According to PBEsol, cubic potassium hexabromotellurate has a hole mass (harmonic mean over directions) of 1.554 m_e.